Simulation summary

At the r²SCAN+rVV10 on r²SCAN geometries level, one impact of a neutral 25 eV Ar atom on fluorinated monoclinic HfO₂(1̄11) surface with 18.3 F atoms per nm² (incident along the normal, aimed at a point 0.1 Å from the highest Hf atom, on a line that passes 0.54 Å from F 1.8 Å above the top and 0.10 Å from Hf at the top, slab at 0 K) (remark: not checked against measurements; one trajectory, not a mean) shows an E(relaxed slab) + E(departed species at rest) − E(initial slab) − E(free projectile) of 1.26 eV.
According to r²SCAN+rVV10 on r²SCAN geometries, one impact of a neutral 25 eV H atom on clean Si(100)-p(2×2) with buckled dimers (incident along the normal, aimed at a point 0.1 Å from the highest Si atom, on a line that passes 0.10 Å from Si at the top and 1.82 Å from Si 1.4 Å below the top, slab at 0 K) (remark: not checked against measurements; the pseudopotentials make the closest collision's repulsion too low; one trajectory, not a mean; too near zero to tell its sign) has an E(relaxed slab) + E(departed species at rest) − E(initial slab) − E(free projectile) of -0.01 eV.
According to DFT-r2SCAN, one impact of a neutral 25 eV Ar atom on clean Si₀.₅Ge₀.₅(100) p(2x2) slab with tilted dimers (incident along the normal, on a line that passes 0.80 Å from Ge at the top and 1.81 Å from Ge 1.5 Å below the top, slab at 0 K) (remark: not checked against measurements; a longer run might end differently; one trajectory, not a mean) has an E(relaxed slab) + E(departed species at rest) − E(initial slab) − E(free projectile) of 1.39 eV.
At the r²SCAN+rVV10 on r²SCAN geometries level, one impact of a neutral 15 eV He atom on adsorbate-free W(100) (incident along the normal, on a line that passes 1.46 Å from W at the top and 1.59 Å from W at the top, slab at 0 K) (remark: not checked against measurements; one trajectory, not a mean; too near zero to tell its sign) shows an E(relaxed slab) + E(departed species at rest) − E(initial slab) − E(free projectile) of 0.00 eV.